La₆PtSe₅ in No. 12 by r2SCAN+SOC (remark: doubtful: it includes the strain energy of another functional's geometry) => formation energy -2.1 eV/atom
NbSe₄ in No. 124 by r2SCAN (remark: doubtful: it includes the strain energy of another functional's geometry) => formation energy -0.6 eV/atom
Ti₂WNi in No. 123 by LDA (remark: doubtful: it includes the strain energy of another functional's geometry) => formation energy -0.2 eV/atom
CsLaSnF₆ in No. 150 by r2SCAN => formation energy -3.5 eV/atom
Cs₂SrGe₂Se₄ in No. 12 by PBEsol => formation energy -1.0 eV/atom
W₂SeTe₃ in No. 10 by LDA (remark: doubtful: it includes the strain energy of another functional's geometry) => formation energy -0.2 eV/atom
Ga2Ti2O7 in P21/c by PBEsol => formation energy -2.5 eV/atom
Sr₂CaIn₂As₄ in No. 12 by MS1 (remark: doubtful: it includes the strain energy of another functional's geometry) => formation energy -0.9 eV/atom